We ran HSE06 on a Ge atom occupying an Al lattice site next to a C atom occupying a N lattice site in wurtzite aluminum nitride (charge +1, spin 1/2, about Cs symmetry, nucleus: Al with 4 N at 1.88 to 1.93 Å, 4.81 Å from the atom with the most spin) (remark: the isotropic part lacks core polarization) and found that its smallest-magnitude principal component of A(²⁷Al) is 1.68 MHz, its intermediate-magnitude principal component of A(²⁷Al) is 1.86 MHz and its principal ²⁷Al hyperfine coupling of largest magnitude is 5.87 MHz.
We ran HSE06 on Co in an interstitial position in α-aluminum oxide (charge +1, spin 1, about S6 symmetry, nucleus: Al with 6 O at 1.84 to 1.97 Å, 3.68 Å from the atom with the most spin, mean of 6 alike) (remark: the isotropic part lacks core polarization) and found that its smallest-magnitude principal component of A(²⁷Al) is 1.44 MHz, its intermediate-magnitude principal component of A(²⁷Al) is 1.61 MHz and its principal ²⁷Al hyperfine coupling of largest magnitude is 2.99 MHz.